Calculated properties

| Compound | Space group | System | Method | Remark | Total energy relative to the ferromagnetically initialized calculation [meV per Mn atom] |
|---|---|---|---|---|---|
| NaLaMn2O6 | P4/mmm, #123 | ISPIN = 1 | DFT-LDA | doubtful: it includes the strain energy of another functional's geometry | 282.0 |